Simulation summary

With PET-OMat-S (machine-learned potential), we obtain for TiTaGe (space group No. 139) a bulk modulus of 142 GPa.
Calculations on Cs2PuBr5Cl (space group Cm) with DFT (PBEsol) yield a longitudinal speed of sound in a polycrystal of 1.919 km/s, a transverse speed of sound in a polycrystal of 1.003 km/s and an elastic Debye temperature of 101.7 K.
Calculations on NaHg2GaS4 (space group I-42m) with r2SCAN meta-GGA yield a mean electron mass of 0.15 m_e.
Calculations on Tl2SeSO5 (space group No. 1) (on the lattice of Cs2SeSO5) with r2SCAN meta-GGA yield a calculated band gap of 3.74 eV.
With r2SCAN meta-GGA, we obtain for Cs4Na2Li2Te3Se (space group Fmm2) an energy of formation of -1.25 eV/atom.
Calculations on NaAuF2 (space group No. 166) with r2SCAN meta-GGA yield a mean electronic relative permittivity of 3.853 and a long-wavelength refractive index (mean over directions) of 1.963.
With r2SCAN meta-GGA, we obtain for Au3TlTiS4 (space group No. 215) a volume of 24.9 Å³/atom.
Calculations on CaMg3Sb2N6 (space group No. 1) with r2SCAN meta-GGA yield a density of 4.253 g/cm³, a mean distance to the nearest neighbour of 2.024 Å, a lattice constant a of 5.376 Å, a lattice constant b of 6.065 Å, a lattice constant c of 6.079 Å and a mean distance from the Sb site to its 4 nearest neighbours of 1.997 Å.
With DFT (PBEsol), we obtain for CuInSiS4 (space group No. 82) (-0.5% biaxial strain in the (001) plane) an energy relative to the unstrained cell of 0.144 meV/atom and a mean in-plane stress, positive in tension of -0.220 GPa.
With DFT-LDA, we obtain for Ba3Ti2Se6 (space group No. 139) (remark: doubtful: it includes the strain energy of another functional's geometry) an energy of formation of -1.64 eV/atom.
Calculations on ZrCo2P2 (space group No. 164) (+3% uniaxial strain along [11-20]) with LAK yield a density of states within about 0.2 eV of the Fermi level of 0.807 states/eV per atom.
Calculations on ordered Mg0.4Zn0.6S0.8Te0.2 (space group No. 160) with DFT (PBEsol) yield an elastic constant C44 of 8.13 GPa, a Poisson's ratio (Hill average) of 0.370, a longitudinal speed of sound in a polycrystal of 4.730 km/s, a transverse speed of sound in a polycrystal of 2.149 km/s and an elastic Debye temperature of 256.6 K.
Calculations on ZnHfN2 (space group No. 122) with GLLB-SC (remark: doubtful) yield a hole mass (harmonic mean over directions) of 1.525 m_e.
Calculations on FePt2Ni (space group No. 123) (+0.5% biaxial strain in the (001) plane) with r2SCAN meta-GGA yield a density of states within about 0.2 eV of the Fermi level of 0.578 states/eV per atom, a mean Fermi velocity of 4.352 10⁵ m/s, a spin polarisation near the Fermi level of -54.03 %, a largest spin moment on one atom of 3.501 μB, an energy relative to the unstrained cell of 0.590 meV/atom and a mean in-plane stress, positive in tension of 1.462 GPa.
With DFT (PBEsol), we obtain for MnGeN2 (manganese germanium nitride) (space group No. 194) a volume of 10.4 Å³/atom.
Calculations on WRu3 (space group No. 221) with MACE-MPA-0 (machine-learned potential) yield an energy of formation of -0.03 eV/atom.